wurtzite AlN doped with 33.3% Sc on the cation sites, stress-free, one quasi-random Al32Sc16N48 cell; PBEsol (remark: the same calculation in r2SCAN+rVV10 missed its lab check); high-frequency dielectric constant perpendicular to the c axis 5.40; optical dielectric constant along the c-axis 5.72
gaseous GeHF2Cl, name: chlorodifluorogermane; r²SCAN-D4//ωB97X-D3(BJ) (remark: this method's mean absolute error is over its lab check's limit); vertical ionization energy 12.35 eV
C_i (intralayer) in free-standing monolayer 2H-MoTe2; r²SCAN+rVV10 (remark: not checked against measurements); formation energy when neutral (from graphite) 2.73 eV
gaseous ZnMe(OPh), name: methyl(phenoxo)zinc; ωB97X-D3(BJ); vibrational zero-point energy 3.563 eV
amorphous In-Zn oxide (In:Zn = 1:5), Zn atom (with a share of the trapped electrons; neighbours O at 1.94, 1.98 and 2.06 Å; nearest metal In at 2.85 Å; 4.37 Å from the defect) at interstitial H (charge -1; as a hydroxyl; nearest metals Zn at 2.3 Å, Zn at 2.4 Å, Zn at 2.4 Å, Zn at 2.5 Å and In at 2.8 Å); r2SCAN (remark: such values missed their lab check; a learned potential made the glass; it may ionize in a larger cell; metals trap two of the electrons, and in HSE06 such forms are almost never as stable as charge +1); ⁶⁷Zn quadrupole coupling constant (C_Q) -19.1 MHz; asymmetry parameter of the nuclear quadrupole interaction 0.63
amorphous SiO2 with 4.1 OH per nm², Si atom (in C7H20NSi, which has no bond to the surface; bonded to 3 C and N) of reacted SiMe3(NEt2) (turned into C7H20NSi (with H from the slab, with no bond to the surface)), coverage 0.69 per nm²; r²SCAN on r²SCAN+rVV10 geometries (remark: one small patch, and a learned potential made the glass; the surface is metastable, as it has a lower form; other products may be lower); ground-state partial charge on Si from Bader analysis 2.82 e; Bader charge on Si in the core-hole state, including the charge of the hole 1.94 e; number of electrons gained by the adsorbate on core-hole formation from Bader analysis, which overestimates the charge transfer 0.05
hydroxylated m-ZrO2(-111) surface (4.5 bridging OH/nm²), H2O adsorbed on a full inhibitor layer of (dimethylamino)trimethylsilane (bound by SiMe3(NMe2) + H* → SiC3H9* + C2H7N; 3.0 per nm²), 1.33 nm² cell, gas at 10 Pa; transition-state theory on ωB97M-V//r²SCAN+rVV10 (remark: r2SCAN+rVV10 missed its lab check on layers' densities and losses); log10 of the equilibrium fractional coverage of the molecular (non-dissociated) precursor state at 250 °C, ignoring its reactions -3.9
(CH3)3CNH ligand loss from Mo((CH3)3CNH)(NH3)* to give Mo(NH3)* and (CH3)3CNH* on the Mo/N-terminated β-Mo2N(001) surface; r²SCAN+rVV10//rev-vdW-DF2 (remark: the same calculation in rev-vdW-DF2 missed its lab check); Ea from the adsorbed reactant 0.69 eV
amorphous indium-gallium oxide (2:1 In:Ga), O atom (bonded to 2 In and 1 Ga; 2.95 Å from the defect) at an O vacancy holding two H (charge 0; as two H on metals; the missing O was bonded to 3 In and 1 Ga; nearest metals Ga at 1.9 Å, In at 2.2 Å, In at 2.3 Å, In at 2.5 Å and In at 3.4 Å); HSE06 on r²SCAN geometries (remark: such values missed their lab check; a learned potential made the glass); C_Q (e²qQ/h) of ¹⁷O 5.43 MHz
gaseous ZrClI, name: chloroiodozirconium; CCSD(T)//ωB97X-D3(BJ) (remark: not checked against measurements); adiabatic ionization energy (AIE) 7.12 eV
Al(N(CH3)2)Cl* → AlCl* + N(CH3)2* on the Al-terminated RuAl(100) surface; rev-vdW-DF2 (remark: this method missed its lab check); Ea from the adsorbed reactant 1.05 eV
decomposition of adsorbed SiClN(C(CH3)(NCH3))(CH3) to adsorbed N,N'-dimethylacetamidinate and adsorbed SiCl over Si-terminated NiSi2(111), Me-amd: N,N'-dimethylacetamidinate; harmonic transition-state theory on optB88-vdW//rev-vdW-DF2 (remark: the same calculation in rev-vdW-DF2 missed its lab check on barriers); log₁₀ of the forward rate constant kf (s⁻¹) at 200 °C 4.4; log₁₀ of the forward rate constant kf (s⁻¹) at 300 °C 5.9; log₁₀ of the forward rate constant kf (s⁻¹) at 400 °C 7.0; lg(k_rev/s⁻¹) at 300 °C, site-normalised, unit coverages 6.5
amorphous In-Ga-Zn oxide (In:Ga:Zn = 1:3:6), O atom (bonded to 3 Ga; 2.82 Å from the defect) at interstitial H (charge -1; as H on metal; nearest metals Ga at 1.6 Å, Ga at 2.3 Å, Zn at 2.6 Å, Zn at 3.1 Å and Zn at 3.3 Å); LAK on r²SCAN geometries (remark: such values missed their lab check; a learned potential made the glass; usually not the lowest form at this charge); C_Q (e²qQ/h) of ¹⁷O 5.16 MHz
reaction SiCl2I2* → SiClI2* + Cl* on Ru/Si-terminated CsCl-type RuSi(110); r²SCAN+rVV10//rev-vdW-DF2 (remark: not checked against measurements); ΔE of reaction with adsorbates at infinite separation -1.23 eV
a-C:H with 36 at.% H (modeled as C96H54), one HF molecule, at one cell's lowest site, centred 2.1 Å from the nearest atom of the undisturbed glass, closest contact H to C 1.97 Å; r²SCAN on r²SCAN+rVV10 geometries (remark: not checked against measurements; the glass is a bond-switching model); incorporation energy E_inc (free-gas reference, negative means bound) -0.31 eV
an adatom of Bi on free-standing monolayer InSe; dielectric-dependent range-separated hybrid r²SCAN; highest accessible stable charge state q 1 e; q_min (stable charge states) 0.00 e
In/La co-substituted wurtzite AlN with cation-site fractions of 8.33% In and 8.33% La, stress-free, one quasi-random Al40In4La4N48 cell; LDA; static relative permittivity εr normal to c at constant strain 10.26; static dielectric tensor component ε33 at fixed strain 11.94
amorphous In2O3 (a-In2O3), O atom (bonded to 4 In; 2.99 Å from the defect) at interstitial H (charge +1; as a hydroxyl; nearest metals In at 2.6 Å, In at 2.6 Å, In at 2.9 Å, In at 3.0 Å and In at 3.2 Å); r2SCAN (remark: such values missed their lab check; a learned potential made the glass); C_Q (e²qQ/h) of ¹⁷O 2.49 MHz; asymmetry parameter of the nuclear quadrupole interaction 0.66
alpha-trisilicon tetranitride [P31c], niobium at the silicon position (Nb_Si), on the 6c site with 4 N neighbours at a mean 1.74 Å; HSE06 (remark: less sure for a partly filled d or f shell; the host's gap may be too narrow; this method missed its lab check); (+/0) level relative to the valence band maximum 2.87 eV; (+/0) level's depth below the conduction band minimum 3.27 eV; (0/-) level relative to the valence band maximum 3.97 eV; (0/-) level's depth below the conduction band minimum 2.16 eV; (-/3-) level relative to the valence band maximum 5.50 eV; (-/3-) level's depth below the conduction band minimum 0.63 eV
pristine W(110), reaction HfCp(NMe2)3 → C11H22HfN3* + H* (by C-H scission; HfCp(NMe2)3 = (cyclopentadienyl)tris(dimethylamido)hafnium) at a full inhibitor layer of butylamine (bound by BuNH2 → C4H10N* + ½ H2; 6.1 per nm²), 1.48 nm² cell; optB88-vdW//r²SCAN+rVV10 (remark: not checked against measurements; from a constrained structure, not a true saddle; the inhibitors move aside, over an unknown barrier); ETS − E(separated reactants) 7.56 eV; activation barrier relative to the adsorbed state 8.36 eV; TS energy on the inhibited surface relative to that on the uninhibited surface, each at its best site 10.08 eV
trigonal tellurium, substitutional hydrogen impurity (H_Te), with the pure elements as reservoirs; r²SCAN+rVV10 with HSE06 band edges (remark: an unsure finite-size correction; not checked against measurements); formation energy for EF in the middle of the band gap 1.04 eV; most stable charge state with the Fermi level at midgap -1 e
aqueous cleavage of the In-O bond of In(OH)2(H2O)-OSn(OH)3 (a cluster model of an oxide of In, Ga, Zn or Sn, such as IGZO or ITO) by F⁻, 3 further explicit waters, etchant at 1 mol/L, a path on which the metal first binds the new group; ωB97M-V/C-PCM//B3LYP-D4 (remark: this method missed its lab check; includes the metal's uptake of water; the metal may hold too few waters; forms with a further bridge, which can be much lower, were left out); Gibbs free energy of the reactant complex relative to the separated reactants at 25 °C -105.0 kJ/mol; G_rel of the 1st TS (forming In–F bond, 25 °C, zero at separated reactants) -84.5 kJ/mol; relative free energy of the pre-cleavage intermediate carrying a new non-aqua ligand on the metal (25 °C, sum of isolated reactants set to zero) -127.2 kJ/mol; Gibbs free energy of TS2 (In–O bond cleavage) relative to the separated reactants at 25 °C -92.2 kJ/mol; ΔG of the product complex vs. separated reactants (25 °C) -102.3 kJ/mol
rhombohedral IGZO [R3m], interstitial hydrogen (H_i); r²SCAN with HSE06 band edges (remark: a lower state may be missing); highest stable charge q 1 e; q_min (lowest stable charge state) 0.00 e
anatase TiO2:Hf (1 Hf_Ti per 8 f.u.), (101) film at +2% biaxial strain, space group P1, the ideal anatase cell's axes; LDA (remark: not checked against measurements; the cell is polar, so this may be a frozen ferroelectric's response; includes local shifts around the defects); ionic polarisation (point-charge model, formal valences) 1.2 μC/cm²